Simulation summary

r²SCAN+rVV10 gives LiAgAl2Te4 [I-4] a bulk modulus of 40 GPa.
r²SCAN+rVV10 predicts that Na₂AgGaBi₂ [P3m1, trigonal] has a bulk modulus of 40 GPa.
r2SCAN meta-GGA gives AuF₂ [Immm, orthorhombic] a bulk modulus of 32 GPa.
r²SCAN+rVV10 gives AlGeSe [R3̄m, rhombohedral] a bulk modulus of 37 GPa.
r²SCAN+U+rVV10 gives MnB2O4 [Pbcn] a bulk modulus of 84 GPa.
r²SCAN+U predicts that Mg₇FeV₆O₁₄ [P1̄, triclinic] has a bulk modulus of 175 GPa.
r2SCAN meta-GGA predicts that Mn₂Ni₄Al₃ [I4/mmm, tetragonal] has a bulk modulus of 142 GPa.
r2SCAN meta-GGA predicts that SrCa₃Ti₃VN₈ [Pmm2, orthorhombic] has a bulk modulus of 130 GPa.
r2SCAN meta-GGA predicts that Ti₇B₁₀C₂ [P6̄m2, hexagonal] has a bulk modulus of 258 GPa.
r2SCAN meta-GGA predicts that Cr₄GaGeC₂ [P6₃/mmc, hexagonal] has a bulk modulus of 144 GPa.
r2SCAN meta-GGA gives Ti₂Co₃RhIn₂ [P4₂/mcm, tetragonal] a bulk modulus of 159 GPa.
r2SCAN meta-GGA gives CoS [P63mc] a bulk modulus of 69 GPa.
r2SCAN meta-GGA gives Ta4MnFe [P4/nmm] a bulk modulus of 177 GPa.
r2SCAN meta-GGA gives NbCoB [Pmmn] a bulk modulus of 262 GPa.
r²SCAN+U gives Cd₂FeOsO₆ [P2₁/c, monoclinic] a bulk modulus of 198 GPa.
r2SCAN meta-GGA predicts that Ca₃CrO₄ [Pmmm, orthorhombic] has a bulk modulus of 119 GPa.
r2SCAN meta-GGA gives WRe₃C₄ [P6̄m2, hexagonal] a bulk modulus of 427 GPa.
DFT (PBEsol) gives CrAl₁₅C₁₂ [R3m, rhombohedral] a bulk modulus of 164 GPa.
r²SCAN+U gives Mn2SiO4 [I-42d] a bulk modulus of 109 GPa. Measurements on Mn2SiO4 (Pnma) find a bulk modulus of 129 GPa.
r2SCAN meta-GGA gives NbMo6S8 [R-3] a bulk modulus of 105 GPa.
r2SCAN meta-GGA gives Co₁₁Pt₄Ge [I4/mmm, tetragonal] a bulk modulus of 211 GPa.
r2SCAN meta-GGA predicts that Pd₂MnIn [Fm3̄m, cubic] has a bulk modulus of 137 GPa.
r2SCAN meta-GGA predicts that ThCoC [P4₂/mmc, tetragonal] has a bulk modulus of 138 GPa.
r2SCAN meta-GGA gives TaCo₃B₂ [P2₁/m, monoclinic] a bulk modulus of 271 GPa.
r²SCAN+U predicts that LiVO₂ [I4₁/amd, tetragonal] has a bulk modulus of 132 GPa.
DFT (PBEsol) gives MgVN2 [R-3m] a bulk modulus of 224 GPa.
r2SCAN meta-GGA gives TmScCr₄Si₄ [P4/mmm, tetragonal] a bulk modulus of 105 GPa.
r²SCAN+rVV10 predicts that KUVO6 [P21/c] has a bulk modulus of 43 GPa.
r²SCAN+D4 gives Hf₂V [P3̄m1, trigonal] a bulk modulus of 107 GPa.
r2SCAN meta-GGA gives Mg₂MnAl₃ [Cmcm, orthorhombic] a bulk modulus of 71 GPa.
r²SCAN+D4 gives Bi₂GeSe₄ [R3̄m, rhombohedral] a bulk modulus of 31 GPa.
DFT (PBEsol) gives MgTi₂VN₄ [I4̄m2, tetragonal] a bulk modulus of 264 GPa.